Computed values

compound  symmetry  method  crystallographic density Dx [g/cm³]  ΔE vs. competing phases [meV per atom]  E_coh per atom [eV per atom]
TlGaB₂O₆  No. 148  r2SCAN  6.54  -8  5.47